Calculated properties

Compound, Space group, Method, Remark, Result
ZnRhF6, P-3, optPBE-vdW, -, magnetic moment 0.1 μB/atom
Na3SF, Pm-3m, HSE, -, onset of strong absorption (10 per μm) 4.500 eV; reflectance at 589 nm 8.096 %; refractive index at 589 nm 1.795; extinction coefficient at 589 nm 0.000; refractive index at 193 nm 2.094; extinction coefficient at 193 nm 0.558
InGaTe3, P6_3/mmc, MACE-MPA-0 (machine-learned potential), -, volume 33 Å³/atom
MnCoGe, I4mm, r²SCAN, doubtful: it relaxed to a cell whose proportions differ from the given one's by over 8%, lowest optical phonon at the zone centre (negative if imaginary) 171.5 cm⁻¹